First-principles data

We ran rev-vdW-DF2 on CHC(O)CHC(O)O* + O* → CC(O)CHC(O)O* + OH* on Pt(111) (remark: not checked against measurements) and found that its reaction energy (each species adsorbed separately) is 0.09 eV.

When B on Si's site next to Si on Hf's site in HfSiO4 (space group I41/amd) (charge -2, Cs symmetry, atom: the defect's B, with 4 O as neighbours) is calculated with r²SCAN, the single-atom (Einstein) wavenumber (stiffest axis, with all other atoms held) is 856 cm-1, the single-atom (Einstein) wavenumber (middle axis, with all other atoms held) is 823 cm-1 and the single-atom (Einstein) wavenumber (softest axis, with all other atoms held) is 640 cm-1.

We ran HSE06-D3(BJ)//r²SCAN+rVV10 on the etch step (*Si)(*SiH)Si(OH)2 + H2O(g) + H2O(g) → (*Si)Si(OH)3 + *SiH2 + H2O(g) (H2O breaking the Si-Si chain bond, with a second H2O as the proton's relay; once the site has reacted with 1 H2O) on H-terminated Si(110) (one H per surface Si atom) (1.25 nm² surface cell) (remark: not checked against measurements) and found that its co-adsorption energy of both molecules before reaction (negative if bound) is -0.96 eV, its reaction energy (from the separated reactants to the separated products) is -0.19 eV, its reaction energy (from the separated reactants to the adsorbed products, before desorption) is -0.34 eV and its desorption energy of the gaseous product is 0.15 eV.

When a nearest-neighbor B(Si)–C(N) pair in sinoite (Si2N2O) (ground-state structure at each charge state q) is calculated with r²SCAN (remark: not checked against measurements), the relaxation volume (charge -1, Fermi level at the valence band top) is -1.0 Å³ and the relaxation volume (charge -1, Fermi level at the conduction band bottom) is -11.6 Å³.

We ran r²SCAN on Rh migration by the vacancy mechanism in Re (space group P63/mmc) (on Re's site, paired with a vacancy of Re) (remark: this method missed its lab check on differences between solutes) and found that its activation energy of diffusion with equilibrium vacancies is 5.30 eV and its activation energy of diffusion at a fixed vacancy concentration is 2.05 eV.

When the loss of H⁺ and H2O from the neutral complex [Cd(C6H4O2)(H2O)3] to form [Cd(C6H4O2)(OH)(H2O)]⁻ in water (ligand, in any protonation state: catecholate) is calculated with ωB97M-V/SMD//B3LYP-D4 with no outer waters and a literature proton hydration energy (remark: this method missed its lab check; the method's mean absolute error on like measurements is 4.1 log units), the pKa at 25 °C is 10.4 and the standard Gibbs energy of reaction at 25 °C is 59.2 kJ/mol.

When a suspended (10-11)-oriented film, 0.41 nm in thickness, of VSi2 (space group P6_222) (9 atomic planes thick, silicon outermost on each side, initially 0.60 Å from the silicon plane beneath, conduction along [1-210] at 300 K) is calculated with PBEsol on rescaled r²SCAN geometries (remark: not checked against measurements; very sensitive to the Fermi level), the ballistic conductance per width is 1.84 G₀/nm, the ballistic conductance per cross-sectional area is 0.350 ×10¹⁵ S/m², the ratio to the bulk's ballistic conductance per area is 0.814, the ratio to the bulk's conductivity (at the same constant relaxation time) is 0.892 and the share of the ballistic conductance in the majority spin channel is 50 %.

We ran rev-vdW-DF2 on atomic H on N-precovered (8.2 nm⁻²) Al-terminated θ-CuAl2(001) (surface cell area 1.46 nm²) (remark: the surface itself rearranges; the layer rearranges into a lower form than its reference; the search may have missed a lower arrangement of the layer; may include a further rebuilding of the surface) and found that its shortest bond from adsorbate H to surface Al is 1.76 Å.

When the reaction Hf-O + H2S → Hf-SH + H-O of one molecule with one Hf-O bond in a-HfO2 (at the bond giving the lowest saddle point located) is calculated with PBE0-D3(BJ) on r²SCAN+rVV10 geometries (remark: barely checked against measurements; a learned potential made the glass; probably about 0.2 eV too low, to judge by coupled cluster on molecules; the search is unsure in glasses with a metal; the molecule may have easier ways to react; the attacked bond doesn't fully break; a higher saddle may lie on the way), the activation barrier (from the molecule's lowest state beside the bond) is 0.87 eV.

We ran RPBE//rev-vdW-DF2 on SiH3N(CH3)2* dissociation to N(CH3)2* and SiH3* on the Si-terminated Mo3Si(110) surface at a precoverage of 5.9 I nm⁻² (surface cell area 1.35 nm²) (remark: the layer rearranges into a higher form than its reference, and a lower one may exist) and found that its energy of the transition state relative to the gas-phase reactant is 3.74 eV.

When the gas-phase dissociative electron attachment e⁻ + CoCp(PF3) → CoCp⁻ + PF3 is calculated with PBE0-D3(BJ)//ωB97X-D3(BJ) (remark: not checked against measurements; a structure keeps a stray imaginary mode), the thermochemical threshold energy at 0 K is 1.09 eV.

We ran ωB97X-D3(BJ) on gaseous Cr(CO)5(SMe2)⁺ (doublet, cation of: pentacarbonyl(dimethyl sulfide)chromium) and found that its largest C-Cr-S angle is 180 degrees.

We ran r²SCAN on a missing nitrogen atom with 2 added fluorine atoms near the interface of Si3N4 with the polar faces of Al0.25Ga0.75N (1.2 Å on the a-Si3N4 side of interface 1, Al0.25Ga0.75N(0001) metal face) (remark: one site in one model; not checked against measurements) and found that its binding energy (positive if bound) relative to 2 free F atoms (charge +1 before and after) is 10.43 eV, its binding energy (positive if bound) relative to 2 free F atoms (Fermi level at the VBM of Al0.25Ga0.75N) is 9.59 eV, its binding energy (positive if bound) relative to 2 free F atoms (Fermi level at mid-gap of Al0.25Ga0.75N) is 10.43 eV and its binding energy (positive if bound) relative to 2 free F atoms (Fermi level at the CBM of Al0.25Ga0.75N) is 9.52 eV.

When a nearest-neighbor C(Si)–Ti(Si) pair in β-Si3N4 (μ_tot(q = -2) = 0 μB, μ_tot(q = -3) = 1 μB, q = -3 in a metastable atomic configuration) is calculated with r²SCAN (remark: the spin is unsure; such barriers missed their lab check, and real ones can be far lower), the classical capture barrier from the configuration-coordinate curves (electron capture at charge -2) is 0.03 eV and the Marcus capture barrier (electron capture at charge -2) is 0.03 eV.

We ran r²SCAN+rVV10 on tetragonal (P42/nmc) HfO2 with N on 3.12% of the anion sites and H on 3.12% of the anion sites (stress-free, Hf32O60N2H2 cell) (remark: not checked against measurements) and found that its shortest edge of the pseudocubic cell is 5.046 Å, its middle edge of the pseudocubic cell is 5.047 Å and its longest edge of the pseudocubic cell is 5.167 Å.

We ran HSE06-D3(BJ)//r²SCAN+rVV10 with a CCSD(T) cluster correction on the reaction SnCl2(g) + H* → SnHCl2* (insertion in a surface bond) at a surface Sn atom next to Ge on H-covered Ge(001)-2×1 (2.56 nm² cell) (remark: not checked against measurements) and found that its adsorption energy before reaction (negative if bound) is -0.86 eV and its reaction energy (from the separated reactants to the product) is -0.88 eV.

We ran r²SCAN with HSE06 band edges on Er on Al's site in InAl3As4 (space group P-43m) (an ordered alloy, with the pure elements as reservoirs) (remark: the guest's 4f shell is frozen; not checked against measurements) and found that its formation energy with Fermi level in mid gap is -0.50 eV and its most stable charge with Fermi level in mid gap is 0.00 e.

We ran binary-encounter-Bethe (BEB) theory on G0W0 levels//ωB97X-D3(BJ) on gaseous TaCl4I (name: tetrachloroiodotantalum) (remark: not checked against measurements) and found that its electron-impact ionization rate coefficient (Maxwellian electrons, kT = 2 eV) is 5.8e-16 m³/s, its electron-impact ionization rate coefficient (Maxwellian electrons, kT = 3 eV) is 5.2e-15 m³/s, its electron-impact ionization rate coefficient (Maxwellian electrons, kT = 5 eV) is 3.5e-14 m³/s and its electron-impact ionization rate coefficient (Maxwellian electrons, kT = 10 eV) is 1.8e-13 m³/s.

We ran rev-vdW-DF2 on atomic H adsorbed on Si-terminated MnP-type RhSi(011) (axes b < a < c) precovered with 20.2 Rh per nm² (1.58 nm² cell) and found that its net Bader charge on the adsorbate is -0.15 e, its work function change on adsorption is 0.00 eV and its highest harmonic wavenumber of the adsorbate is 1155 cm-1.

When the dissociation of adsorbed HCHO into adsorbed CH2 and O on Cl-precovered Ru(0001) (5.9 Cl atoms per nm²) (surface cell area 1.02 nm²) is calculated with r²SCAN+rVV10//rev-vdW-DF2 (remark: the same calculation in rev-vdW-DF2 missed its lab check on clean surfaces' barriers), the activation barrier from the adsorbed reactant is 0.93 eV, the reverse activation barrier from the separately adsorbed products is 1.97 eV and the energy of the transition state less that on the clean surface, both relative to the gas is 0.66 eV.

We ran PBEsol ΔSCF on r²SCAN+rVV10 geometries on an O atom (in OH; bonded to H, and to 3 Co of the surface) of the adsorbed product of the step H2O → OH* + H* (H2O dissociates at a bond to H) on pristine Co(0001) (coverage = 1.19/nm2) (remark: not checked against measurements; the product may have lower forms) and found that its core-level O 1s binding-energy shift (relative to O bonded to 2 H in gaseous H2O, after adding the adsorbate-free surface's work function) is -3.08 eV.

We ran r²SCAN on CuZn (space group Pm-3m) ((112)[-1-11] shear loading, all other σij = 0) and found that its strain energy (at 6.6% shear strain) is 1.8 meV/atom, its strain energy (at 7% shear strain) is 2.0 meV/atom and its strain energy (at 10.5% shear strain) is 3.0 meV/atom.

We ran HSE06-D3(BJ)//r²SCAN+rVV10 on the ligand transfer F* + SiBr4 → Br* + SiFBr3, which hands Br to a top Zr atom (originally bonded to 6 F) on β-ZrF4(100) (1.54 nm² cell) (remark: r2SCAN+rVV10 missed its lab check on barriers) and found that its activation barrier (from the adsorbed state) is 0.84 eV, its transition-state energy (relative to the separated reactants) is 0.22 eV, its reverse barrier (from the adsorbed products) is 0.91 eV and its overall barrier (largest rise from any state to a later one, desorption included) is 0.84 eV.

We ran ωB97M-V/C-PCM//B3LYP-D4 on hydrolysis of the B-O bond in B(OH)2-OSi(OH)3 (a borosilicate glass cluster model) by water in aqueous solution (neat H₂O, 4 added explicit H₂O, associative route other than the lowest-lying one located) (remark: this method missed its lab check) and found that its Gibbs energy barrier at 25 °C (largest rise from the reactants or any minimum reached first) is 62.1 kJ/mol.